Calculated properties

monoclinic intermetallic Sr5IrAu (C2/c) / r2SCAN / electrons per atom (filled shells, Ir 5d): 9.0 / band centre from the Fermi level (filled shells, Ir 5d): -1.77 eV / electrons per atom (filled shells, Au 5d): 9.9 / band centre from the Fermi level (filled shells, Au 5d): -4.63 eV
monoclinic SmTaO4 (samarium tantalum oxide) (P2/c) / r2SCAN / electron mass (at 37° from c): 1.1 m_e / electron mass (at 37° from the normal to the bc plane): 2.1 m_e / electron mass (along b): 2.1 m_e